| crystal | space group | method | remark | net spin moment [μB per atom] |
|---|---|---|---|---|
| S4 Sn1 Sr1 Tl2 | P21212, no. 18 | r²SCAN+rVV10 | - | 0.0 |
| GdPt4In | F-43m | DFT (r2SCAN) | the magnetic order is undecided | 1.2 |
| Cr3V3O10 | P-1 | r²SCAN+U | - | 0.8 |
| Ni2 O5 S1 | I41/amd, no. 141 | r²SCAN+U | - | 0.0 |